Calculated properties

monoclinic Sr2ZrTiO6 (strontium zirconium titanium oxide) in No. 6 was studied in MACE-MPA-0 (machine-learned potential), where its polycrystalline transverse sound velocity equals 2.500 km s⁻¹ and its θ_D from the mean sound velocity equals 319.0 K.

rhombohedral intermetallic Fe2Pd2Al in No. 166 was studied in GGA-PBEsol, where its polycrystalline transverse sound velocity equals 2.370 km s⁻¹ and its θ_D from the mean sound velocity equals 337.0 K.

orthorhombic intermetallic Pd3Cu in No. 25 was studied in r²SCAN, where its polycrystalline transverse sound velocity equals 2.026 km s⁻¹ and its θ_D from the mean sound velocity equals 281.1 K.

Within PET-OMAD-S (machine-learned potential), orthorhombic La2Zn2Al4SiGe in No. 38 is found to have a polycrystalline transverse sound velocity of 2.295 km s⁻¹ and a θ_D from the mean sound velocity of 287.0 K.

Within SevenNet-l3i5+D3(BJ) (machine-learned potential), orthorhombic KRbMg2Ag2Te4 in No. 21 is found to have a polycrystalline transverse sound velocity of 1.332 km s⁻¹ and a θ_D from the mean sound velocity of 143.0 K.

Within GGA-PBEsol, orthorhombic intermetallic Ca2AgMg in No. 38 is found to have a polycrystalline transverse sound velocity of 1.936 km s⁻¹ and a θ_D from the mean sound velocity of 211.2 K.

monoclinic Tl2SnMg2Te4 (thallium tin magnesium telluride) in No. 12 was studied in GGA-PBEsol, where its polycrystalline transverse sound velocity equals 1.399 km s⁻¹ and its θ_D from the mean sound velocity equals 146.5 K.

Within GGA-PBEsol, hexagonal intermetallic Fe3PbSn2 in No. 191 (remark: not the ground state) is found to have a polycrystalline transverse sound velocity of 2.453 km s⁻¹ and a θ_D from the mean sound velocity of 312.2 K.

Cs3KAu2As2 in Pm was studied in GGA-PBEsol, where its polycrystalline transverse sound velocity equals 1.085 km s⁻¹ and its θ_D from the mean sound velocity equals 112.1 K.

Within GGA-PBEsol, orthorhombic RbNa2H3 (rubidium sodium hydride) in No. 71 is found to have a polycrystalline transverse sound velocity of 2.477 km s⁻¹ and a θ_D from the mean sound velocity of 311.0 K.

Within GGA-PBEsol, orthorhombic MgCd2HgS4 (magnesium cadmium mercury sulfide) in No. 38 is found to have a polycrystalline transverse sound velocity of 1.858 km s⁻¹ and a θ_D from the mean sound velocity of 215.2 K.

orthorhombic SnGeSi2O8 in No. 71 was studied in GGA-PBEsol, where its polycrystalline transverse sound velocity equals 5.010 km s⁻¹ and its θ_D from the mean sound velocity equals 788.4 K.